DFT results

Pt4W (I4/m, No. 87); r²SCAN; B_0 297 GPa
LaMgPdSi2 (I-4m2, No. 119); r²SCAN; B_0 98 GPa
AlC2Nb3 (P63/mmc, No. 194); r²SCAN; B_0 213 GPa
BaLaSe2F (P4/nmm); r2SCAN+rVV10; B_0 51 GPa
Co5Ni4Pt4 (I4/m); r²SCAN; B_0 226 GPa
Lu5Si3 (P63/mcm, No. 193); r²SCAN; B_0 85 GPa
CaP4O11 (P21/c); r²SCAN; B_0 31 GPa
Co2O6SbSc (R3, No. 146); r2SCAN+U; B_0 188 GPa
Cu3La8O16 (P1, No. 1); r²SCAN; B_0 145 GPa
Sc20Si12C (P2/m); r²SCAN; B_0 93 GPa
BiOSc2 (P4/nmm, No. 129); r²SCAN; B_0 94 GPa
C10H10Cl2HgN6O2 (P-1, No. 2); r2SCAN+rVV10; B_0 16 GPa
AgAl3Pd2 (P4/mmm, No. 123); r²SCAN; B_0 146 GPa
Ba2FO3Sc (P4/nmm, No. 129); r²SCAN; B_0 92 GPa
Mg2SeS (P-4m2); r²SCAN; B_0 54 GPa
C4K3N4O2Re (P-1, No. 2); r²SCAN; B_0 21 GPa
YSc2In3Te6 (C2/m); r2SCAN+rVV10; B_0 35 GPa
Co2CuGaSc4 (R-3m, No. 166); r²SCAN; B_0 94 GPa
F5GaMn (C2/c, No. 15); r2SCAN+U; B_0 87 GPa
Ga2Rh3Ti (Cmmm, No. 65); r²SCAN; B_0 211 GPa
BaMg2F6 (P4/mmm); r²SCAN; B_0 80 GPa
Ba2Ga3Ni4Sn (P-4m2, No. 115); r²SCAN; B_0 60 GPa
Al(SO4)F (C2/c); r²SCAN; B_0 92 GPa
AsSc2Se (R3m, No. 160); r²SCAN; B_0 86 GPa
double half-Heusler InNi2SbTi2; r²SCAN; B_0 134 GPa
BaGeO6Te (P-6c2, No. 188); r²SCAN; B_0 106 GPa
NiPdTe6 (R-3); r2SCAN+rVV10; B_0 70 GPa
AgHgIS (P212121, No. 19); r2SCAN+rVV10; B_0 27 GPa
As2Cu4Na (R-3m, No. 166); r²SCAN; B_0 62 GPa
CdF6Pb (R-3, No. 148); r²SCAN; B_0 18 GPa
SnTe5 (P2/m, No. 10); r2SCAN+rVV10; B_0 39 GPa
CuGe2LaPd (I-4m2, No. 119); r²SCAN; B_0 108 GPa